DFT results

r2SCAN run on ZnAg5 (space group Cm, #8) finished: Ag 4d partial density of states at the Fermi level per eV per Ag atom = 0.037, Zn 3d partial density of states at the Fermi level per eV per Zn atom = 0.004
r2SCAN run on PdLaAs (space group P-6m2, #187) finished: La 5d partial density of states at the Fermi level per eV per La atom = 0.45, La 4f partial density of states at the Fermi level per eV per La atom = 0.045, Pd 4d partial density of states at the Fermi level per eV per Pd atom = 0.043, As 4s partial density of states at the Fermi level per eV per As atom = 0.004, As 4p partial density of states at the Fermi level per eV per As atom = 0.084
r2SCAN run on Y2MnFeSi2 (space group P-4m2) finished: Y 4d partial density of states at the Fermi level per eV per Y atom = 0.83, Mn 3d partial density of states at the Fermi level per eV per Mn atom = 0.50, Fe 3d partial density of states at the Fermi level per eV per Fe atom = 0.67, Si 3p partial density of states at the Fermi level per eV per Si atom = 0.16
r2SCAN run on CuVGe2 (space group P4/nmm, #129) finished: V 3d partial density of states at the Fermi level per eV per V atom = 1.05, Cu 3d partial density of states at the Fermi level per eV per Cu atom = 0.029, Ge 4s partial density of states at the Fermi level per eV per Ge atom = 0.004, Ge 4p partial density of states at the Fermi level per eV per Ge atom = 0.040
r2SCAN run on Al2Pt5Sc (space group I4/mmm, #139) finished: Sc 3d partial density of states at the Fermi level per eV per Sc atom = 0.18, Pt 5d partial density of states at the Fermi level per eV per Pt atom = 0.12, Al 3p partial density of states at the Fermi level per eV per Al atom = 0.14
r2SCAN run on PbNiLu (space group P-62m, #189) finished: Lu 5d partial density of states at the Fermi level per eV per Lu atom = 0.34, Lu 4f partial density of states at the Fermi level per eV per Lu atom = 0.001, Ni 3d partial density of states at the Fermi level per eV per Ni atom = 0.30, Pb 6s partial density of states at the Fermi level per eV per Pb atom = 0.025, Pb 6p partial density of states at the Fermi level per eV per Pb atom = 0.22
r2SCAN run on LaIrAl4Si2 (space group P4/mmm) finished: La 5d partial density of states at the Fermi level per eV per La atom = 0.32, La 4f partial density of states at the Fermi level per eV per La atom = 0.18, Ir 5d partial density of states at the Fermi level per eV per Ir atom = 0.070, Al 3p partial density of states at the Fermi level per eV per Al atom = 0.21, Si 3p partial density of states at the Fermi level per eV per Si atom = 0.20
r2SCAN run on Cu2PdLa2 (space group C2/m, #12) finished: La 5d partial density of states at the Fermi level per eV per La atom = 0.91, La 4f partial density of states at the Fermi level per eV per La atom = 0.084, Pd 4d partial density of states at the Fermi level per eV per Pd atom = 0.11, Cu 3d partial density of states at the Fermi level per eV per Cu atom = 0.066